Computed values

r²SCAN predicts that an O atom (bonded to 2 In and 1 Zn; 3.25 Å from the defect) at interstitial H (charge +1; as a hydroxyl; nearest metals Ga at 2.5 Å, In at 2.7 Å, Zn at 3.0 Å, In at 3.2 Å and Ga at 3.6 Å) in amorphous InGaZnO4 (cooled at 270 K/ps) (remark: not checked against measurements; a learned potential made the glass; without the cell's charged background, about 0.2 eV higher per unit of positive charge; with the core hole its sign may differ) has an initial-state O 1s core-level binding energy shift relative to the O average in the defect-free film of -0.02 eV and an O 1s binding energy shift in the initial-state approximation, relative to the same atom without the defect of 0.18 eV.